Q: What does r2SCAN+rVV10 give for the (10-10) surface of CaPo in P63/mmc?
A: The ionization potential (IP) is 5.10 eV.

Task: estimate the r2SCAN+rVV10 result for the (1 0 2) surface of HgZn2BeSe4 in I-42m, tetragonal.
Answer: ionization potential (IP) 5.96 eV

Q: What does r2SCAN give for the (1 0 2) surface of ZnCoS2 in I-42d, tetragonal?
A: The ionization potential (IP) is 5.65 eV.

Q: What does r2SCAN give for the (0 1 0) surface of CaZn3O4 in Pmn21, orthorhombic?
A: The ionization potential (IP) is 4.47 eV.

Task: estimate the r2SCAN result for the (0 0 1) surface of ordered ZnI2.5Cl0.5 in P21/m, monoclinic.
Answer: ionization potential (IP) 5.90 eV

Q: What does r2SCAN+rVV10 give for the (0 1 0) surface of Al6Sb4Te3 in Cc, monoclinic?
A: The ionization potential (IP) is 5.42 eV.

Task: estimate the r2SCAN result for the (0 0 1) surface of AgHg2GaSCl3 in P-1, triclinic.
Answer: ionization potential (IP) 6.04 eV

Task: estimate the r2SCAN+rVV10 result for the (001) surface of CuTeSeI in P21/c.
Answer: ionization potential (IP) 5.47 eV

Q: What does r2SCAN give for the (1 0 0) surface of YSbS3 in Pnma, orthorhombic?
A: The ionization potential (IP) is 5.85 eV.

Task: estimate the r2SCAN result for the (011) surface of HgVO3 in P-1.
Answer: ionization potential (IP) 7.90 eV

Q: What does r2SCAN give for the (3 1 -2) surface of NaCa2Lu2AsS4 in C2/m, monoclinic?
A: The ionization potential (IP) is 4.16 eV.

Task: estimate the r2SCAN result for the (1 0 0) surface of sulvanite Cu3NbTe4 in P-43m, cubic.
Answer: ionization potential (IP) 4.56 eV

Task: estimate the r2SCAN+rVV10 result for the (0 1 1) surface of Cs2Te2S in Pnma, orthorhombic.
Answer: ionization potential (IP) 3.49 eV

Q: What does r2SCAN give for the (01-12) surface of ordered Ta1.25Nb0.75O3 in R-3, rhombohedral?
A: The ionization potential (IP) is 4.38 eV.

Task: estimate the r2SCAN result for the (110) surface of V5Se2S6 in C2/m.
Answer: ionization potential (IP) 5.31 eV

Task: estimate the r2SCAN+rVV10 result for the (0001) surface of germanium monotelluride (GeTe) in R-3m, rhombohedral.
Answer: ionization potential (IP) 4.25 eV

Q: What does r2SCAN give for the (13-1) surface of LuTiTaO6 in P21/c?
A: The ionization potential (IP) is 7.05 eV.

Task: estimate the r2SCAN+rVV10 result for the (0 0 1) surface of tetrafluorosilane (SiF4) in I4/mmm, tetragonal.
Answer: ionization potential (IP) 10.93 eV

Q: What does r2SCAN give for the (20-1) surface of Ba2Sr(BO3)2 in C2/c?
A: The ionization potential (IP) is 4.33 eV.

Task: estimate the r2SCAN+U result for the (1 0 0) surface of NaBi2NbO6 in Pa-3, cubic.
Answer: ionization potential (IP) 6.32 eV

Task: estimate the r2SCAN result for the (11-20) surface of ZnGaON in P3m1.
Answer: ionization potential (IP) 5.88 eV

Task: estimate the r2SCAN result for the (1 0 0) surface of LaDyTi2O5S2 in C2/m, monoclinic (remark: 4f levels left out).
Answer: ionization potential (IP) 6.58 eV

Q: What does r2SCAN+rVV10 give for the (0 1 0) surface of PdGeSe in Pca21, orthorhombic?
A: The ionization potential (IP) is 5.62 eV.

Q: What does r2SCAN give for the (2 1 0) surface of Be2GeO4 in Pnma, orthorhombic?
A: The ionization potential (IP) is 7.80 eV.